First-principles data

## a-Al2O3-coated a-InGaZnO4, O atom (bonded to 2 Ga at 1.83 to 2.12 Å and 2 Zn at 2.00 to 2.03 Å; 1.8 Å from the defect's centre; 3.8 Å into the amorphous InGaZnO4 from the interface) at an O vacancy (charge +2; 3.9 Å into the amorphous InGaZnO4 from the interface) in a stack
HSE06 hybrid DFT results
remark: one small model of the interface; includes a wider rearrangement of the stack; an unsure alignment
ground-state intrinsic atomic orbital charge q_IAO of O: -1.01 e

## SiO2/4H-SiC(11-20), O atom (bonded to 3 Si at 1.67 to 1.79 Å; bonded to the added Si; 1.3 Å into the amorphous SiO2 from the interface) at Si on C's site (charge +2; 0.3 Å into the 4H-SiC from the interface) in a stack
HSE06 hybrid DFT results
remark: one small model of the interface; includes a wider rearrangement of the stack; atoms move off their sites
ground-state intrinsic atomic orbital charge q_IAO of O: -0.85 e

## a-Al2O3/1L-MoS2 heterostructure, O atom (bonded to 2 Al at 1.70 to 1.71 Å with an angle of 111°; 0.0 Å from the defect's centre; 1.6 Å into the amorphous Al2O3 from the interface) at an O dangling bond (backed by two Al) (charge -1; 1.6 Å into the amorphous Al2O3 from the interface) in a stack
HSE06 on HSE06+D3(BJ) geometries results
remark: one small model of the interface
ground-state intrinsic atomic orbital charge q_IAO of O: -0.97 e

## a-HfO2/1L-MoS2 heterostructure, O atom (bonded to 3 Hf at 1.97 to 2.23 Å; 3.8 Å from the defect's centre; 4.2 Å into the amorphous HfO2 from the interface) at an O vacancy with added F (charge +1; 1.0 Å into the amorphous HfO2 from the interface) in a stack
HSE06 on HSE06+D3(BJ) geometries results
remark: one small model of the interface
ground-state intrinsic atomic orbital charge q_IAO of O: -0.74 e

## HfO2/SiO2 on strained Si0.75Ge0.25(001) with the in-plane lattice constant of Si, O atom (bonded to 2 Si at 1.62 Å with an angle of 148°; 3.3 Å from the defect's centre; 2.5 Å into the amorphous SiO2 from the Si0.75Ge0.25/SiO2 interface at the channel's upper face) at a Si dangling bond (backed by one Ge, one O and one Si) with added NH2 (charge 0; 0.3 Å into the amorphous SiO2 from the Si0.75Ge0.25/SiO2 interface at the channel's upper face) in a stack
HSE06 hybrid DFT results
remark: one small model of the interface; the alloy is an ordered stand-in
ground-state intrinsic atomic orbital charge q_IAO of O: -0.93 e

## orthorhombic HfO2(100) on amorphous SiO2, O atom (bonded to 1 Si at 1.60 Å and 1 Hf at 2.06 Å with an angle of 103°; 2.6 Å from the defect's centre; 0.9 Å into the amorphous SiO2 from the interface) at interstitial H (charge -1; 1.1 Å into the orthorhombic HfO2 from the interface) in a stack
HSE06 hybrid DFT results
remark: one small model of the interface
ground-state intrinsic atomic orbital charge q_IAO of O: -0.88 e

## orthorhombic-phase (100) Hf0.5Zr0.5O2 on top of a-SiO2, O atom (bonded to 1 Hf at 1.92 Å and 1 Zr at 1.97 Å with an angle of 118°; 2.6 Å from the defect's centre; 0.4 Å into the orthorhombic Hf0.5Zr0.5O2 from the interface) at an O vacancy (charge -2; 3.0 Å into the orthorhombic Hf0.5Zr0.5O2 from the interface) in a stack
HSE06 hybrid DFT results
remark: one small model of the interface; the alloy is an ordered stand-in
ground-state intrinsic atomic orbital charge q_IAO of O: -0.70 e

## amorphous Al2O3 on amorphous InGaZn4O7, O atom (bonded to 2 Al at 1.79 to 1.80 Å and 1 Zn at 1.92 Å; bonded to the added Zn; 2.4 Å into the amorphous Al2O3 from the interface) at Zn on Al's site (charge -1; 2.1 Å into the amorphous Al2O3 from the interface) in a stack
HSE06 hybrid DFT results
remark: one small model of the interface
ground-state intrinsic atomic orbital charge q_IAO of O: -1.02 e